{"compound": "LaAgGa3", "space_group": "I-4m2", "method": "PBEsol", "remark": "doubtful: it includes the strain energy of another functional's geometry", "energy of formation [eV/atom]": -0.55}
{"compound": "h-TiAl2", "method": "SevenNet-l3i5 (machine-learned potential)", "energy of formation [eV/atom]": -0.47}
{"compound": "ordered In0.5Al0.5As0.5Sb0.5", "space_group": "P3m1, #156", "method": "rSCAN", "energy of formation [eV/atom]": -0.35}
{"compound": "MoCu5", "space_group": "R-3c, #167", "method": "MACE-MPA-0 (machine-learned potential)", "energy of formation [eV/atom]": 0.27}
{"compound": "Ir2PtNiAl4", "space_group": "Pm", "method": "optB88-vdW", "remark": "doubtful: it includes the strain energy of another functional's geometry", "energy of formation [eV/atom]": -0.78}
{"compound": "Ca2AlTaO6", "space_group": "I4/m, #87", "method": "PBEsol", "energy of formation [eV/atom]": -3.17}
{"compound": "Hf3SnS8", "space_group": "I-42m, #121", "method": "PET-OMAD-S (machine-learned potential)", "energy of formation [eV/atom]": -1.16}
{"compound": "hexagonal YAlO3", "space_group": "P63/mmc", "method": "optB88-vdW", "energy of formation [eV/atom]": -3.62, "measured": "YAlO3 (perovskite, Pnma): formation enthalpy -1813.4 kJ/mol (298 K)"}
{"compound": "Pb2HfSnO6", "space_group": "I4mm, #107", "method": "PBEsol", "energy of formation [eV/atom]": -2.02}
{"compound": "In2AlSbAs2", "space_group": "Cm, #8", "method": "PBE", "energy of formation [eV/atom]": -0.24}
{"compound": "SrAl2HfO6", "space_group": "P4/mmm, #123", "method": "r2SCAN+rVV10", "energy of formation [eV/atom]": -3.28}
{"compound": "RuRhAl", "space_group": "P3m1", "method": "PBEsol", "energy of formation [eV/atom]": -0.31}
{"compound": "Sn2PbSi", "space_group": "R3m, #160", "method": "r2SCAN+rVV10", "energy of formation [eV/atom]": 0.24}
{"compound": "ScV2N2Br", "space_group": "P-6m2, #187", "method": "PET-OMat-S (machine-learned potential)", "energy of formation [eV/atom]": -0.96}
{"compound": "ordered InSe0.25S0.75", "space_group": "P-3m1, #164", "system": "ordered P-3m1 structure with 0% unlike-atom pairs", "method": "optB88-vdW", "remark": "doubtful: it includes the strain energy of another functional's geometry", "energy of formation [eV/atom]": -0.58}
{"compound": "scandium orthoniobate", "space_group": "P2_1/c, #14", "method": "PBE", "remark": "doubtful: it includes the strain energy of another functional's geometry", "energy of formation [eV/atom]": -2.99}
{"compound": "Cu3Zn2Al5", "space_group": "Cm", "method": "PBEsol+D3(BJ)", "remark": "doubtful: it includes the strain energy of another functional's geometry", "energy of formation [eV/atom]": -0.05}
{"compound": "PbHgSSe", "space_group": "P3m1, #156", "method": "PBE", "energy of formation [eV/atom]": -0.30}
{"compound": "ordered Mg0.5Hg0.5O", "space_group": "P3m1, #156", "method": "PBEsol", "energy of formation [eV/atom]": -1.41}
{"compound": "KNa2AgO2", "space_group": "I4mm", "method": "PBE+D3", "energy of formation [eV/atom]": -1.06}
{"compound": "PbSn4S2Te3", "space_group": "I4mm, #107", "method": "PET-MAD-S 1.6 (machine-learned potential)", "energy of formation [eV/atom]": -0.34}
{"compound": "W3Cu", "space_group": "P2/m, #10", "method": "PET-OMAD-S (machine-learned potential)", "energy of formation [eV/atom]": 0.29}
{"compound": "KMgLaMoO6", "space_group": "F-43m, #216", "method": "PBE", "energy of formation [eV/atom]": -2.52}
{"compound": "Ta3V3Sb2", "space_group": "Pmm2, #25", "method": "r2SCAN", "remark": "doubtful: it includes the strain energy of another functional's geometry", "energy of formation [eV/atom]": -0.16}
{"compound": "Ta3C2Si", "space_group": "P63/mmc", "method": "PET-OMAD-S (machine-learned potential)", "energy of formation [eV/atom]": -0.63}
{"compound": "CrBrCl", "space_group": "P4/nmm, #129", "method": "TPSS", "remark": "doubtful: it includes the strain energy of another functional's geometry", "energy of formation [eV/atom]": -0.42}
{"compound": "cubic quadruple perovskite NdMn7O12", "method": "PBE+U", "energy of formation [eV/atom]": -2.24}
{"compound": "V4GaTe8", "space_group": "F-43m", "method": "r2SCAN", "energy of formation [eV/atom]": -0.53}
{"compound": "LaLu2AlO6", "space_group": "Pmn21", "method": "MACE-MPA-0 (machine-learned potential)", "energy of formation [eV/atom]": -3.41}
{"compound": "MoReS2Se2", "space_group": "P3m1, #156", "method": "LDA", "remark": "doubtful: it includes the strain energy of another functional's geometry", "energy of formation [eV/atom]": -0.59}
{"compound": "TiW3Si8", "space_group": "Immm, #71", "method": "r2SCAN", "energy of formation [eV/atom]": -0.33}
{"compound": "CaLa4HgSe8", "space_group": "I-4", "method": "PET-OMat-S (machine-learned potential)", "energy of formation [eV/atom]": -1.71}